1. monoclinic HfO2 (space group P21/c), C on O's site next to Sn on Hf's site, charge -1, spin 1/2, on the O site with 4 Hf at a mean 2.20 Å, about C1 symmetry: PBEsol on HSE06 geometries (remark: this charge is never the stable one) integrated spin density summed over all C sites 0.67 electrons, integrated spin density summed over all Hf sites 0.11 electrons, integrated spin density summed over all O sites 0.22 electrons, integrated spin density summed over all Sn sites -0.01 electrons
2. Re_3 adsorbed on pristine β-Si<sub>3</sub>N<sub>4</sub>(0001), lowest heaped or upright form: r²SCAN+rVV10 (remark: the surface is metastable, as it has a lower form) d<sub>min</sub>(Re-Re) in the cluster 2.22 Å, distance to the nearest surface N atom 1.94 Å, cluster charge by Bader (QTAIM) partitioning 0.90 e, cluster net spin magnetic moment from Hirshfeld analysis 0.7 μ_B, cluster adhesion energy referenced to the unrelaxed gas-phase cluster in its supported shape (positive means bound) 11.21 eV
3. Ag diffusion in bulk hcp Ru: RPBE (remark: the same calculation in r2SCAN missed its lab check) E(substitutional Ag) − E(most stable Ag state there) 0.00 eV, energy difference between the substitutional Ag–vacancy pair on Ru sites and the most stable state of Ag there 2.27 eV
4. β-Ga<sub>2</sub>O<sub>3</sub>, complex of a Sn atom occupying a Ga lattice site and a Li atom occupying a Ga lattice site, charge +1, spin 1, on the Ga site with 4 O at a mean 1.84 Å and the Ga site with 6 O at a mean 2.00 Å, about Cs symmetry, nucleus: Li with 4 O at 1.83 to 1.93 Å, part of the defect, 1.93 Å from the atom with the most spin: PBEsol on HSE06 geometries ⁷Li isotropic hyperfine coupling constant -2.52 MHz, lithium-7 axial hyperfine parameter (A∥ − a<sub>iso</sub>)/2 -0.80 MHz, C<sub>Q</sub>(⁷Li) 0.18 MHz, net spin within the atom's Voronoi cell -0.006 electrons
5. ordered Hf<sub>0.5</sub>Zr<sub>0.5</sub>O<sub>2</sub> (space group No. 7), complex of interstitial H and a W atom occupying a Hf lattice site, net spin 2 μB at charge -1 and 1 μB at charge -2, in a metastable form at charge -2: DD-r²SCAN (remark: such values missed their lab check) E<sub>rel</sub> (q = -1, from the q = -2 geometry) 1.28 eV, Huang–Rhys factor in charge state -1, starting from the geometry of charge state -2 56, energy of the effective phonon mode at charge -1, 1D configuration coordinate for the -1/-2 transition 19 meV, E<sub>rel</sub> (q = -2, from the q = -1 geometry) 1.13 eV, Huang–Rhys factor in charge state -2, starting from the geometry of charge state -1 46, energy of the effective phonon mode at charge -2, 1D configuration coordinate for the -1/-2 transition 20 meV
6. ScAl<sub>3</sub> (space group No. 221), L12 structure, under a constant hydrostatic pressure of 4 GPa, in tension along [111], other stresses relaxed, stress and strain counted from the hydrostatic state: DFT-r2SCAN (remark: not checked against measurements; approximate; only a few wavevectors were tested) true stress at the onset of the first instability (soft phonon mode) 20.0 GPa, engineering strain at which the crystal first becomes unstable in tension 17.0 %
7. α-cristobalite SiO<sub>2</sub> (101) with silanol number α<sub>OH</sub> = 4.9 nm⁻² (single silanols), Mg atom (bonded to 4 N, and to O of the surface) of intact adsorbed bis(N,N'-diisopropylacetamidinato)magnesium, coverage 0.61 per nm²: r²SCAN ΔSCF on r²SCAN+rVV10 geometries (remark: its lab check passed, but had no case like this; its calibration, in a metal, may not carry over; at best metastable, as a reacted form is lower) Mg 2p3/2 core-level binding energy (CLBE, from the surface's pre-adsorption vacuum level, aligned to one measured peak) 55.74 eV
8. Nb_5/GaN(10-10) (clean surface), lowest form found, unreacted with the surface: rev-vdW-DF2 (remark: the same calculation in r2SCAN+rVV10 missed its lab check; the intact adatom is only metastable; a larger cell may hold a lower, longer shape) cluster binding energy per atom vs. separated adatoms on the surface (positive = bound) 0.44 eV, energy to remove one atom from the cluster as an isolated adatom 0.68 eV